{"compound": "reaction Ti(CH3)* + H* → Ti* + CH4* on Si/Ti-terminated Ti5Si3(0001)", "method": "harmonic transition-state theory on r²SCAN+rVV10//rev-vdW-DF2", "remark": "the same calculation in rev-vdW-DF2 missed its lab check on barriers; run without spin, with rev-vdW-DF2's change with spin added; the program warned about an electronic state; the saddle is only one stage's, and another may be higher; DFT didn't follow the whole path", "log10(k_f/s⁻¹) at 200 °C, per site at unit coverages": -5.3, "log10(k_f/s⁻¹) at 300 °C, per site at unit coverages": -2.0, "log10(k_f/s⁻¹) at 400 °C, per site at unit coverages": 0.3, "log10 of the reverse rate constant in s⁻¹ at 300 °C, per site at unit coverages": 10.3}
{"compound": "tetragonal (P42/nmc) Hf0.75Zr0.25O2 with Sc on 6.25% of the cation sites and compensating vacancies on 1.56% of the O sites", "system": "stress-free, one quasi-random Hf23Zr7Sc2O63 cell", "method": "DFT-PBEsol", "remark": "the same calculation in r2SCAN+rVV10 missed its lab check", "relative energy (polar Pca2_1 phase = 0) [meV per formula unit]": 42.8}
{"compound": "α-cristobalite SiO2(101) with 4.9 Q³ silanols/nm²", "system": "O atom (in C13H17O4Zr; bonded to 2 O) of the adsorbed product of the step O-Zr(MeCp)2(OMe)* + O3 → O-Zr(MeCp)(OMe)(MeCpO3)* (earlier: Zr(MeCp)2Me(OMe) binds at O-H and loses Me as CH4), coverage 0.61 per nm²", "method": "r²SCAN ΔSCF on r²SCAN+rVV10 geometries", "remark": "not checked against measurements; the product may have lower forms", "initial-state part of the O 1s shift (relative to O bonded to 2 O in gaseous O3) [eV]": -4.33}
{"compound": "H2 adsorbed on a silicon-terminated CoSi2(111) slab precovered with 9.9 chlorine atoms per nm²", "system": "1.12 nm² cell", "method": "optB88-vdW//rev-vdW-DF2", "remark": "the same calculation in rev-vdW-DF2 missed its lab check on clean surfaces; the surface itself rearranges; the layer rearranges into a lower form than its reference; may include a further rebuilding of the surface", "adsorption energy E_ads (negative = bound) [eV]": -0.07, "change in E_ads with respect to the pristine surface (positive = less strongly bound) [eV]": 0.00}
{"compound": "4H-SiC(000-1), with one H on each top C atom, after adsorbing 4.1 H per nm²", "system": "0.98 nm² cell", "method": "r²SCAN+rVV10", "remark": "a rebuilt layer, which a real surface needn't reach; on the hexagonally stacked one of this polytype's two terraces", "average Bader charge on added H atoms coordinated to 1 C [e]": -0.04, "d(H-C), mean for added H bonded to 1 C [Å]": 1.087}
{"compound": "solid Y2O3", "space_group": "Ia-3", "system": "etch reaction 1/2 Y2O3(s) + 3 HCl(g) + DME(g) → YCl3(DME)(g) + 1.5 H2O(g) (DME = 1,2-dimethoxyethane)", "method": "ωB97M-V//r²SCAN+rVV10", "remark": "only r2SCAN+rVV10 has a lab check's verdict", "overall reaction energy, normalised to the number of atoms removed [eV]": -0.85}
{"compound": "HfZrO4", "space_group": "Pc", "system": "complex of a Sr-on-Hf substitution and a Ga-on-Hf substitution (SrHf–GaHf), polar orthorhombic phase, Hf and Zr in alternate (001) planes, charge -3", "method": "DFT-r2SCAN", "remark": "such values missed their lab check", "initial-state shift in O 1s core-electron binding energy (ΔCEBE) from its perfect-crystal value, for a single atom 3.0 Å from the defect center [eV]": -0.61, "initial-state shift in O 1s core-electron binding energy (ΔCEBE) from its perfect-crystal value, for a single atom 3.4 Å from the defect center [eV]": -0.81, "initial-state shift in O 1s core-electron binding energy (ΔCEBE) from its perfect-crystal value, for a single atom 3.5 Å from the defect center [eV]": -1.17, "initial-state shift in O 1s core-electron binding energy (ΔCEBE) from its perfect-crystal value, for a single atom 3.6 Å from the defect center [eV]": -0.15, "initial-state shift in O 1s core-electron binding energy (ΔCEBE) from its perfect-crystal value, for a single atom 3.8 Å from the defect center [eV]": -0.27, "initial-state shift in O 1s core-electron binding energy (ΔCEBE) from its perfect-crystal value, for a single atom 4.0 Å from the defect center [eV]": -0.58}
{"compound": "monoclinic HfO2(001) hydroxylated to 7.6 bridged OH groups/nm²", "system": "C atom (in C3H8HfN; bonded to 3 H and C) of the adsorbed product of the step O-H* + (O)2Hf(NEtMe)2* → (O)3Hf(NEtMe)* + HNEtMe (earlier: Hf(NEtMe)4 binds at O-H and loses NEtMe as HNEtMe, then the grafted group loses NEtMe as HNEtMe to another O-H), coverage 0.95 per nm²", "method": "r²SCAN ΔSCF on r²SCAN+rVV10 geometries", "remark": "its lab check passed, but had no case like this; the product may have lower forms", "BE(C 1s) relative to E_vac of the surface prior to adsorption (single-line experimental calibration) [eV]": 290.02}